Simulation summary

B3LYP-D4/C-PCM run on the aqueous cleavage of the Ti-O bond of Ti(OH)3-OTi(OH)3 (a cluster model of TiO2) by water, 4 further explicit waters, in pure water, hydrolysis (remark: this method missed its lab check; the metal has fewer neighbors than in many solids, so may react far more easily than its film; the metal may hold too few waters; ωB97M-V's barriers on metals are below measured ones; forms with a further bridge, which can be much lower, were left out) finished: free energy difference at 25 °C between the two points that fix the ωB97M-V barrier (upper minus lower) = 23.7 kJ mol⁻¹
HSE run on MgZn3Se4 (space group P-43m), Ga on Mg's site, an ordered alloy (remark: a further charge may be stable; this method missed its lab check) finished: highest stable charge state = 1 e, lowest thermodynamically stable charge state = 0.00 e
r2SCAN+rVV10 run on a-HfO2 terminated by OH at an areal density of 6.7 nm⁻², band of the O-H stretch of hydrogen-bonded OH bonded to two Hf (one mode per cell) at the reacting site before the step O-HfCl3* + H2O → O-HfCl2(OH)* + HCl (earlier: HfCl4 binds at O-H and loses Cl as HCl), 1.2 nm² surface cell (remark: one small patch, and a learned potential made the glass) finished: mean internuclear distance r of the bonds taking part in the stretch = 1.028 Å, bond-projected interatomic force constant in Cartesian coordinates = 22.9 eV/Å², hydrogen-bonding distance r(H···O) = 1.45 Å
HSE run on O_i near the a-HfO2/a-InGa3Zn2O8 interface, site 0.1 Å deep on the a-HfO2 side of interface 2, coordination 1 Hf + 2 O for q = +2, 2 Hf + 1 In for q = -2 (remark: one site in one model; this method missed its lab check) finished: isotropic HFCC (17O) of the atom with the largest spin population, charge state -1 = -57.9 MHz